{"formula": "cubic AlN", "sg": "F4̄3m, no. 216", "xc": "PET-OMat-S+D3(BJ) (machine-learned potential)", "energy difference ΔE with respect to the wurtzite phase [meV/atom]": 21.10}
{"formula": "cubic InN", "xc": "LDA", "energy difference ΔE with respect to the wurtzite phase [meV/atom]": 10.73}